Calculated properties

binary-encounter-Bethe (BEB) theory on G0W0 levels//ωB97X-D3(BJ) run on gaseous SnFBr3, name: tribromofluorotin (remark: this method missed its lab check) finished: maximum total electron ionization cross section σ_max = 16.1 Å²
RPBE//rev-vdW-DF2 run on H2O(a) → OH(a) + H(a) on Ir(111) precovered with 1.9 hexafluoroacetylacetonato ligands/nm², 1.61 nm² cell, hfac: hexafluoroacetylacetonate (remark: the layer rearranges into a higher form than its reference, and a lower one may exist; the reactant is unbound in this method, so this means little) finished: forward activation barrier from the adsorbed reactant = 1.03 eV
HSE06 on r²SCAN geometries run on amorphous In-Ga oxide (In:Ga = 2:1), O atom (bonded to 2 In and 1 Ga at 1.84 to 2.15 Å), defect-free, quenched sample 6 (remark: such values missed their lab check; a learned potential made the glass) finished: ¹⁷O NMR quadrupolar coupling parameter C_Q = 5.36 MHz
RPBE//rev-vdW-DF2 run on MoI4 on Si-terminated tetragonal MoSi2(112) with 7.3 preadsorbed H atoms per nm², in-plane cell area 1.24 nm² (remark: the same calculation in rev-vdW-DF2 missed its lab check on clean surfaces; the surface itself rearranges; the layer rearranges into a higher form than its reference, and a lower one may exist; it may split as it lands; an adsorbed state may be short-lived) finished: shift in adsorption energy vs. the clean surface (positive if weaker) = 1.70 eV